First-principles data

Ni2InGaO5 (space group #12) by r²SCAN+U -> ΔEf -1.66 eV/atom
FeMo4S8 (space group #156) by GGA-PBEsol -> ΔEf -0.85 eV/atom
TaCO4 (space group #166) by r²SCAN+rVV10 -> ΔEf -2.27 eV/atom
Li2BeCl4 (space group #82) by r²SCAN -> ΔEf -1.88 eV/atom [measured: Li2BeCl4 (phase not stated): formation enthalpy -1320 kJ/mol (298 K)]
Sr5C2Te (space group #8) by r²SCAN -> ΔEf -0.51 eV/atom
MnAlSn (space group #63) by r²SCAN -> ΔEf -0.03 eV/atom
(CH3F)2(Cl2) (space group C2/m) by rev-vdW-DF2 -> ΔEf -0.50 eV/atom
Ga2IrO6 (space group P321) by r²SCAN -> ΔEf -1.41 eV/atom
Ga2O3 (space group #229) by r²SCAN -> ΔEf -1.88 eV/atom [measured: Ga2O3 (monoclinic, C2/m): formation enthalpy -1089.1 kJ/mol (298 K)]
SrAlO2F (space group #159) by r²SCAN -> ΔEf -3.46 eV/atom
Hf2VN4 (space group #129) by r²SCAN -> ΔEf -1.49 eV/atom
Ti8Rh7Bi8 (space group F-43m) by r²SCAN+rVV10 -> ΔEf -0.52 eV/atom
Cu2TaO4 (space group P21/c) by r²SCAN -> ΔEf -1.84 eV/atom
MnZr3N5 (space group #12) by r²SCAN+rVV10 -> ΔEf -1.57 eV/atom
Rb12GaGe4TaS18 (space group Cm) by r²SCAN+rVV10 -> ΔEf -1.18 eV/atom
Pt3AgO (space group #166) by r²SCAN -> ΔEf 0.05 eV/atom